Calculated properties

compound  space group  system  method  result
Ca5Au2  C2/c  -  r2SCAN  crystallographic density Dx 4.45 g/cm^3; energy relative to competing phases -5 meV per atom; cohesive energy (E_coh) 3.04 eV/atom; DOS at EF 0.76 per eV per atom
Ba2Ca2Bi3  C2/m, No. 12  -  r2SCAN+rVV10  formation enthalpy -1.09 eV/atom
Hf5Sn2 (11-20)  R-3m, No. 166  -  r2SCAN  surface energy 1.41 J m⁻²
GdRu2B2  Fddd, No. 70  -  r2SCAN  mean atomic volume 14.4 Å³ per atom
Y3Fe4GaO12  I-42d, No. 122  -  r2SCAN+U  formation enthalpy -2.65 eV/atom
Zn2GaO2N  Cmc21  -  the study of doping limits (r2SCAN+rVV10, against HSE06's band edges)  n-type pinning energy below the CBM -0.64 eV; EF − EV at the p-type doping limit 2.19 eV
MgHg2Se2S  Cmc21, No. 36  C interstitial  r2SCAN  effective volume of one added carbon atom 19.4 Å3; C-induced change in net cell magnetic moment (one atom added) 1.88 μB
CuInSnSe4  I-4  -  HSE06+D3  mean atomic volume 25.4 Å³ per atom
Be15Sn16BP32  P-4, No. 81  -  r2SCAN  magnetization M 0.00 Bohr magnetons per atom
Sr4GaSb (010)  Pmn21, No. 31  -  r2SCAN+rVV10  surface energy 0.60 J m⁻²
Mg2HgSe3  Cmc21, No. 36  -  G₀W₀@r2SCAN (with r2SCAN's spin-orbit coupling added)  calculated direct QP gap (G₀W₀+SOC) 2.71 eV; calculated Eg,dir − Eg (G0W0+SOC) 0.00 eV
LiNdTi2O6 (010)  Pmc21, No. 26  -  the study of adsorption in HSE06 (starting from r2SCAN's structures)  HSE06 adsorption energy of OH 1.31 eV